Simulation summary

CsKNbS2Se (P-1, triclinic) by HSE06 -> computed min. direct gap 2.05 eV, computed E_g^SOC 1.83 eV
As2CaF20Xe4 (P21, monoclinic) by r2SCAN+rVV10 shifted to the HSE06 gap -> energy at which direct absorption first reaches 1 per micrometre 5.25 eV, computed absorption onset relative to the band gap 0.47 eV, energy at which direct absorption first reaches 10 per micrometre 6.75 eV, direct optical absorption coefficient α at λ = 589 nm 0.00 per μm, limiting efficiency of a 0.5-micrometre-thick solar cell based on the direct absorption spectrum 0.0 %